Calculated properties

According to PET-OMat-S+D3(BJ) (machine-learned potential), InB3N4 (Imm2, No. 44) has a volume of 11.6 Å^3/atom.

At the rev-vdW-DF2 level, BiSbTe3 (R3m, No. 160) (at 6 GPa) shows a volume of 30.4 Å^3/atom.